DFT results

formula	case	method	remark	standard ΔG at 25 °C [kJ mol⁻¹]
aqueous conversion of [Ti(C7H5O2)(OH)3(H2O)2] (distorted octahedral, singlet, ligand bound by 1 carboxyl O) to [Ti(C7H5O2)(OH)3] (trigonal bipyramidal, singlet, ligand bound by 2 carboxyl O)	balanced by liquid water; ligand, in any protonation state: benzoate	ωB97M-V/SMD//B3LYP-D4 with no outer waters	not checked against measurements	-1.2
aqueous conversion of [Co(NH3)2(H2O)4]²⁺ (octahedral, quartet) to [Co(NH3)2(H2O)2]²⁺ (tetrahedral, quartet)	equation balanced using liquid H2O	r2SCAN-D4/SMD//B3LYP-D4 with no outer waters	not checked against measurements	21.5
aqueous conversion of [Pb(C2H2N3)(H2O)3]⁺ (distorted seesaw, singlet, ligand bound by 1 ring N) to [Pb(C2H3N3)(OH)(H2O)]⁺ (trigonal pyramidal, singlet, ligand bound by 1 ring N, protonated at ring N)	balanced by liquid water; ligand, in any protonation state: 1,2,4-triazole	r2SCAN-D4/SMD//B3LYP-D4 with no outer waters	not checked against measurements	7.4
aqueous conversion of [MoO3(H3SiO4)2(H2O)]²⁻ (distorted octahedral, singlet, ligand bound by 2 O, protonated at O ×6) to [MoO2(H3SiO4)2(OH)2]²⁻ (octahedral, singlet, ligand bound by 2 O, protonated at O ×6)	balanced by liquid water; ligand, in any protonation state: silicate	PBE0-D3(BJ)/SMD//B3LYP-D4 with no outer waters	not checked against measurements	11.2
aqueous conversion of [Cu(HO2)2(H2O)3] (square pyramidal, doublet, ligand bound by 2 O, protonated at O ×2) to [Cu(HO2)2(H2O)4] (octahedral, doublet, ligand bound by 2 O, protonated at O ×2)	balanced by liquid water; ligand, in any protonation state: peroxide	PBE0-D3(BJ)/SMD//B3LYP-D4 with no outer waters	not checked against measurements	14.0
aqueous conversion of [Co(C5H5N)(H2O)5]²⁺ (octahedral, quartet, ligand bound by 1 ring N) to [Co(C5H5N)(H2O)4]²⁺ (trigonal bipyramidal, quartet, ligand bound by 1 ring N)	balanced by liquid water; ligand, in any protonation state: pyridine	PBE0-D3(BJ)/SMD//B3LYP-D4 with no outer waters	not checked against measurements	15.2
aqueous conversion of [Ti(C2H3O3)(OH)3(H2O)] (distorted octahedral, singlet, ligand bound by 1 alcohol OH and 1 carboxyl O, protonated at coordinated alcohol O) to [Ti(C2H2O3)(OH)2(H2O)2] (octahedral, singlet, ligand bound by 1 alcohol O and 1 carboxyl O)	balanced by liquid water; ligand, in any protonation state: glycolate	PBE0-D3(BJ)/SMD//B3LYP-D4 with no outer waters	not checked against measurements	-7.1
aqueous conversion of [Zn(C3H5O3)(H2O)5]⁺ (octahedral, singlet, ligand bound by 1 carboxyl O, protonated at alcohol O) to [Zn(C3H5O3)(H2O)4]⁺ (octahedral, singlet, ligand bound by 1 alcohol OH and 1 carboxyl O, protonated at coordinated alcohol O)	balanced by liquid water; ligand, in any protonation state: L-lactate	LC-ωPBE-D3(BJ)/SMD//B3LYP-D4 with no outer waters	not checked against measurements	-12.4
the aqueous conversion of [WO2(H3SiO4)(OH)(H2O)2] (distorted octahedral, singlet, ligand bound by 1 O, protonated at O ×3) to [WO(H3SiO4)(OH)3(H2O)] (octahedral, singlet, ligand bound by 1 O, protonated at O ×3)	balanced by liquid water; ligand, in any protonation state: silicate	LC-ωPBE-D3(BJ)/SMD//B3LYP-D4 with no outer waters	not checked against measurements	11.9
the aqueous conversion of [Ca(C5H7O2)(H2O)5]⁺ (pentagonal bipyramidal, singlet, ligand bound by 2 carbonyl O) to [Ca(C5H7O2)(H2O)4]⁺ (octahedral, singlet, ligand bound by 2 carbonyl O)	balanced by liquid water; ligand, in any protonation state: acetylacetonate	PBE0-D3(BJ)/SMD//B3LYP-D4 with no outer waters	not checked against measurements	3.2
aqueous conversion of [MoF2(OH)2(H2O)2] (distorted octahedral, triplet) to [MoOF2(H2O)3] (octahedral, singlet)	equation balanced using liquid H2O	PBE0-D3(BJ)/SMD//B3LYP-D4 with no outer waters	not checked against measurements	50.0
aqueous conversion of [Pd(SO4)(H2O)3] (square planar, singlet, ligand bound by 1 sulfuryl O) to [Pd(SO4)(H2O)2] (square planar, singlet, ligand bound by 2 sulfuryl O)	balanced by liquid water; ligand, in any protonation state: sulfate	r2SCAN-D4/SMD//B3LYP-D4 with no outer waters	not checked against measurements	-0.9